Calculated properties

Task: estimate the r2SCAN+U result for tetragonal GaV₂O₄ (I4₁/amd, #141).
Answer: energy of formation -2.37 eV/atom

Q: What does HSE06 hybrid DFT give for orthorhombic KAg₂TaS₄ (Ama2, #40)?
A: The calculated least direct gap is 3.01 eV.